Calculated properties

- unsupported 6-cation-layer Hf0.5Zr0.5O2 (001) slab cleaved from the monoclinic P21/c phase, Hf and Zr in alternate planes, 2×1 cell, bare, doped with 1 Ti for Hf per 53 Å² cell, dopants in the middle layers: PBEsol on r2SCAN+rVV10 geometries (remark: not checked against measurements) dopant formation energy with rutile TiO2 as source and monoclinic HfO2 as sink 0.232 eV per Ti
- unsupported 6-cation-layer ZrO2 (111) slab cleaved from the monoclinic P21/c phase, bare film, 1 Zr replaced by Ti per 49 Å², dopants one cation layer below the surface: LDA on r2SCAN+rVV10 geometries (remark: not checked against measurements) dopant formation energy with rutile TiO2 as source and monoclinic ZrO2 as sink 0.178 eV per Ti, vacuum-level offset of the doped film minus that of the undoped film (dopant-side face relative to the opposite face) 0.12 eV